DD-PBE0 on HSE06 geometries run on c-Si, interstitial gold, charge 0, spin 1/2, about Td symmetry, nucleus: Au with 10 Si at 2.49 to 2.79 Å, part of the defect and with the most spin (remark: this charge is never the stable one; probably depends on the cell's size) finished: ∫(ρ↑ − ρ↓) dV over the atom's Voronoi cell = 0.116 electrons